Calculated properties

With optPBE-vdW, we obtain for Ga$_{3}$AlAs$_{2}$Sb$_{2}$ (space group No. 25) a Debye temperature from elastic constants of 277.3 K. Calculations on SrMg$_{2}$Sb$_{2}$O$_{8}$ (space group No. 148) with PBEsol yield a Debye temperature from elastic constants of 338.5 K. With PBEsol, we obtain for lithium zinc phosphide (LiZnP) (space group No. 186) a Debye temperature from elastic constants of 472.2 K. Calculations on RuCu$_{5}$ (space group No. 65) with PBEsol yield a Debye temperature from elastic constants of 351.9 K. With GFN1-xTB (tight binding), we obtain for SnC$_{7}$Si$_{4}$ (space group No. 1) a Debye temperature from elastic constants of 446.2 K. With PBEsol, we obtain for Mo$_{2}$TaNbC$_{4}$ (space group No. 25) a Debye temperature from elastic constants of 615.4 K. Calculations on WTi$_{5}$ (space group No. 12) with PBEsol yield a Debye temperature from elastic constants of 339.4 K. With HSE12s+SOC, we obtain for PdPbF6 (space group R-3) (remark: doubtful: it relaxed to a cell whose proportions differ from the given one's by over 8%) a Debye temperature from elastic constants of 168.2 K.